Calculated properties

CoFeV6 (Pm-3, #200) by r2SCAN -> DOS(EF) 0.66 per eV per atom
Ti8WSn2 (Immm) by r2SCAN -> DOS(EF) 0.72 per eV per atom
Ga3ZnAg4Ba2 (P-4m2, #115) by r2SCAN -> DOS(EF) 0.68 per eV per atom
Sc2NiRh (Fm-3m) by r2SCAN -> DOS(EF) 0.61 per eV per atom
CdYbBaSbP (Cmc21, #36) by r2SCAN+rVV10 -> DOS(EF) 0.18 per eV per atom
TaV2Pt (Ama2) by r2SCAN -> DOS(EF) 0.86 per eV per atom
YIn2Ga (P4/mmm) by r2SCAN -> DOS(EF) 0.44 per eV per atom
Cu6Pd12Mn (R-3, #148) by r2SCAN -> DOS(EF) 0.82 per eV per atom
Mo2Mn4Al3C3 (C2/c) by r2SCAN -> DOS(EF) 0.52 per eV per atom
BiZnFr (P-6m2, #187) by r2SCAN+rVV10 -> DOS(EF) 0.021 per eV per atom
AuCu8Se6 (R-3, #148) by r2SCAN -> DOS(EF) 0.45 per eV per atom
InNiMn2 (F-43m, #216) by r2SCAN -> DOS(EF) 0.46 per eV per atom
Al2AuMg8 (Immm, #71) by r2SCAN -> DOS(EF) 0.33 per eV per atom
Mo2WNb (Fm-3m, #225) by r2SCAN -> DOS(EF) 0.49 per eV per atom
CrV3Ta2 (R-3m, #166) by r2SCAN -> DOS(EF) 0.40 per eV per atom
PdZr4Ge (P4/mcc, #124) by r2SCAN -> DOS(EF) 0.68 per eV per atom